Calculated properties

DFT (r2SCAN) gives PbAuO2 (P-1) a n(Pb 6s) per atom summed over filled states of 1.8, an occupied Pb 6s band centre relative to the VBM of -6.50 eV, a n(Pb 6p) per atom summed over filled states of 1.1, an occupied Pb 6p band centre relative to the VBM of -3.52 eV, a n(Au 5d) per atom summed over filled states of 9.1 and an occupied Au 5d band centre relative to the VBM of -3.62 eV.
DFT (r2SCAN) gives LaMg5Ag2 (Immm) a n(La 5d) per atom summed over filled states of 2.6, a mean energy of the filled lanthanum 5d states measured from the Fermi level of -1.32 eV, a n(La 4f) per atom summed over filled states of 0.1, a mean energy of the filled lanthanum 4f states measured from the Fermi level of -1.08 eV, a n(Ag 4d) per atom summed over filled states of 9.8 and a mean energy of the filled silver 4d states measured from the Fermi level of -5.38 eV.
DFT (r2SCAN) gives Y2B5 (P21/c) a n(Y 4d) per atom summed over filled states of 1.9, a mean energy of the filled yttrium 4d states measured from the Fermi level of -2.92 eV, a n(B 2p) per atom summed over filled states of 2.5 and a mean energy of the filled boron 2p states measured from the Fermi level of -4.66 eV.
r2SCAN+rVV10 predicts that Ba4SbTe2I (P2/m) has a n(Te 5s) per atom summed over filled states of 1.9, an occupied Te 5s band centre relative to the VBM of -10.56 eV, a n(Te 5p) per atom summed over filled states of 5.4, an occupied Te 5p band centre relative to the VBM of -2.28 eV, a n(I 5p) per atom summed over filled states of 5.7 and an occupied I 5p band centre relative to the VBM of -4.48 eV.
DFT (r2SCAN) predicts that NaLaSiO4 (Pnma) has a n(O 2p) per atom summed over filled states of 5.0 and an occupied O 2p band centre relative to the VBM of -1.97 eV.
r2SCAN+U predicts that Cs2RbCoF6 (Immm) has a n(Cs 5p) per atom summed over filled states of 6.0, an occupied Cs 5p band centre relative to the VBM of -5.45 eV, a n(Rb 4p) per atom summed over filled states of 6.0, an occupied Rb 4p band centre relative to the VBM of -7.72 eV, a n(Co 3d) per atom summed over filled states of 6.6 and an occupied Co 3d band centre relative to the VBM of -4.15 eV.
DFT (r2SCAN) gives Ti2Mn3Ru (P63/mmc) a n(Ti 3d) per atom summed over filled states of 2.8, a mean energy of the filled titanium 3d states measured from the Fermi level of -1.66 eV, a n(Mn 3d) per atom summed over filled states of 5.8, a mean energy of the filled manganese 3d states measured from the Fermi level of -2.51 eV, a n(Ru 4d) per atom summed over filled states of 7.4 and a mean energy of the filled ruthenium 4d states measured from the Fermi level of -2.94 eV.
r2SCAN+rVV10 gives C5H10N2O2 (P21/c) a n(C 2p) per atom summed over filled states of 2.6, an occupied C 2p band centre relative to the VBM of -4.44 eV, a n(H 1s) per atom summed over filled states of 0.6, an occupied H 1s band centre relative to the VBM of -5.28 eV, a n(O 2p) per atom summed over filled states of 4.7 and an occupied O 2p band centre relative to the VBM of -2.70 eV.
r2SCAN+rVV10 predicts that Li3CeSc2Te6 (C2/m) has a n(Ce 5d) per atom summed over filled states of 1.9, a n(Ce 4f) per atom summed over filled states of 1.3, an occupied Ce 4f band centre relative to the VBM of -0.17 eV, a n(Sc 3d) per atom summed over filled states of 1.6, an occupied Sc 3d band centre relative to the VBM of -2.60 eV and a n(Te 5s) per atom summed over filled states of 1.7.
r2SCAN+U+rVV10 predicts that Rb3Ag2NiCl8 (P-3m1) has a n(Rb 4p) per atom summed over filled states of 6.0, a mean energy of the filled rubidium 4p states measured from the Fermi level of -9.29 eV, a n(Ag 4d) per atom summed over filled states of 9.7, a mean energy of the filled silver 4d states measured from the Fermi level of -2.43 eV, a n(Ni 3d) per atom summed over filled states of 8.3 and a mean energy of the filled nickel 3d states measured from the Fermi level of -3.69 eV.
DFT (r2SCAN) predicts that Mg2ZrPt (Cmcm) has a n(Zr 4d) per atom summed over filled states of 3.4, a mean energy of the filled zirconium 4d states measured from the Fermi level of -2.02 eV, a n(Pt 5d) per atom summed over filled states of 9.2 and a mean energy of the filled platinum 5d states measured from the Fermi level of -3.99 eV.
DFT (r2SCAN) predicts that TaCuGa (I4/mmm) has a n(Ta 5d) per atom summed over filled states of 4.1, a mean energy of the filled tantalum 5d states measured from the Fermi level of -2.16 eV, a n(Cu 3d) per atom summed over filled states of 9.7, a mean energy of the filled copper 3d states measured from the Fermi level of -3.37 eV, a n(Ga 4s) per atom summed over filled states of 1.1 and a mean energy of the filled gallium 4s states measured from the Fermi level of -7.42 eV.
DFT (r2SCAN) predicts that LaGa4Al (Cmcm) has a n(La 5d) per atom summed over filled states of 2.3, a mean energy of the filled lanthanum 5d states measured from the Fermi level of -2.79 eV, a n(La 4f) per atom summed over filled states of 0.2, a mean energy of the filled lanthanum 4f states measured from the Fermi level of -1.38 eV, a n(Ga 4s) per atom summed over filled states of 1.1 and a mean energy of the filled gallium 4s states measured from the Fermi level of -5.90 eV.
r2SCAN+U gives BiFe2InO6 (R3) a n(In 5s) per atom summed over filled states of 0.6, an occupied In 5s band centre relative to the VBM of -5.50 eV, a n(In 5p) per atom summed over filled states of 0.7, an occupied In 5p band centre relative to the VBM of -3.99 eV, a n(O 2p) per atom summed over filled states of 5.1 and an occupied O 2p band centre relative to the VBM of -3.09 eV.
r2SCAN+rVV10 predicts that Cs4V2O3S4 (Pnma) has a n(S 3p) per atom summed over filled states of 4.9 and an occupied S 3p band centre relative to the VBM of -1.22 eV.
DFT (r2SCAN) predicts that MgAlH5 (C2221) has a n(Al 3p) per atom summed over filled states of 1.9, an occupied Al 3p band centre relative to the VBM of -3.28 eV, a n(H 1s) per atom summed over filled states of 1.4 and an occupied H 1s band centre relative to the VBM of -2.46 eV.